Computed values

| compound | symmetry | theory | remark | B_0 [GPa] |
|---|---|---|---|---|
| CaLa2AuAl3Ge2 | Amm2 | DFT-PBEsol | - | 72 |
| inverse Heusler Mn2NiGa | F-43m | DFT-HSE06 | doubtful: the cell is unstable against strain in DFT | 118 |
| Mn5 Si1 | Cmmm | PET-OMat-S (machine-learned potential) | - | 179 |
| Ba1 Cd1 In1 Pd1 | R3m | DFT-PBEsol | - | 45 |